Calculated properties

[r2SCAN+rVV10] dimerized Si(100)-(2×1) with one terminal Si-F bond per dimer atom, etch step F2(g) → F (on a further Si) + F (on the site's neighbour Si and the site's own Si), with the surface's Si-Si (the named bond) parted (the first reaction of F2 near the Si-Si back bond of (*Ge)(*Si)(*SiF)SiF; Ge in place of one of the site's Si neighbours), simulation cell of 1.18 nm² (remark: not checked against measurements): binding energy of the reactant to the surface (negative if bound) = -0.23 eV, reaction energy from separated reactants to product = -5.85 eV